crystal  space group  case  theory  theoretical minimum direct energy gap [eV]
chalcopyrite AlLiTe2(110) surface  -  11.2 Å slab  HISS  3.218
Sr3SeTe2  Immm  (001) surface, 13.8 Å film  DFT-PBEsol  1.494
AlScY2O6(11-20) surface  R-3  10.9 Å slab  hybrid DFT (HSE06)  5.291
Nb3TeI7  P3m1  -  DFT (r2SCAN)  0.636
YLaAsSb(11-20) surface  R3m  8.6 Å slab  HSE12s  0.677
Li2KF3(100) surface  I4/mmm  3.8 Å slab  hybrid DFT (HSE06)  7.673
HgCdO2  R-3m  -  hybrid DFT (HSE06)  1.910
CuScOS(11-20) surface  R-3m  5.4 Å slab  hybrid DFT (HSE06)  1.993